* copper containing dissolved potassium at 900 kelvin: r2SCAN meta-GGA ΔG_seg at grain boundaries -1.79 eV, ΔE_seg (deepest site) -1.99 eV, solute-induced volume change ΔV per solute atom 16.7 Å^3
* silver containing dissolved tantalum at 400 kelvin: r2SCAN meta-GGA ΔG_seg at grain boundaries -0.139 eV, ΔE_seg (deepest site) -0.176 eV, solute-induced volume change ΔV per solute atom 0.152 Å^3